Computed values

At the GGA-PBEsol level, Bi₂SO₆ in #68 shows an E_f of -1.42 eV per atom.

According to EAM (force field), Mo₂CuAl in #123 has a wavenumber of the lowest-lying optical phonon at the Brillouin zone centre (negative if imaginary) of 117.5 cm^-1.

At the r²SCAN level, Mg2Pt in I4/mcm shows a bulk resistivity at room temperature of 9.9 micro-ohm cm.

At the r²SCAN+D3(BJ)+SOC level, PdPtAgGa in #139 ((001) biaxial strain, ε∥ = +2%, ε⊥ = 0) shows a density of states N(E) averaged over approximately EF ± 0.2 eV of 0.281 states/eV per atom, an E(ε) − E(0) of 13.02 meV per atom and a mean biaxial stress (tension positive) of 6.510 GPa.

At the PBEsol+D3 level, CsAuCdSe2 in Cmme (remark: doubtful) shows a hole effective mass (harmonic mean over directions) of 0.692 mₑ.

At the GGA-PBEsol level, WRuNi₂ in #139 (remark: doubtful) shows a mean carrier speed at the Fermi energy of 2.475 10⁵ m/s.

According to GGA-PBEsol, Pb₃MgS₄ in #38 has a wavenumber of the lowest-lying optical phonon at the Brillouin zone centre (negative if imaginary) of 20.71 cm^-1.

At the HSE06 level, Ba₄As₂HBr in #166 ((0001) plane strained biaxially by +3%) shows a theoretical Eg (direct) of 2.037 eV, an E(ε) − E(0) of 8.462 meV per atom and a mean biaxial stress (tension positive) of 1.160 GPa.

At the N12 level, ZrPdZn2 in Imm2 shows an average volume per atom of 16.0 Å³/atom.

At the GGA-PBEsol level, Ti₂GeN in #166 shows a second-order elastic constant C33 of 296.5 GPa, a second-order elastic constant C44 of 42.31 GPa, a Drude ħω_p (rms average over x, y and z) of 5.300 eV, a free-carrier plasma energy in the ab plane of 5.747 eV, an ωp ∥ c of 4.268 eV and a direction-averaged ρλ of 9.932 10⁻¹⁶ Ω m².

At the GGA-PBEsol level, K4HClBr2 in P2/m (+2.25% biaxial strain in the (001) plane) shows a static dielectric constant ε0 of 7.8.

According to rev-vdW-DF2, In₃GaSe₃S in #160 (sheared by +4.5% between the [11̄00] and [0001] axes) has a theoretical Eg (direct) of 0.174 eV.

According to HSE06, Ru2CuAl3 in Cmmm has an average volume per atom of 13.1 Å³/atom.

At the HSEsol level, Ba₂Ni₂In in #166 shows a theoretical band-gap energy of 0.00 eV.

According to r²SCAN, alpha-boron in #166 (uniaxial ε_[112̄0] = +2.25%, ε⊥ = 0) has a theoretical Eg (direct) of 2.291 eV. As measured, B (amorphous) has a smallest direct gap of 2.08 eV (298 K, onset of direct absorption, tentative assignment, 0.37 um film, optical absorption).

At the HSE06 level, InAl2P3 in P3m1 (+1% biaxial strain in the (0001) plane, other dimensions held) shows a theoretical Eg (direct) of 2.675 eV.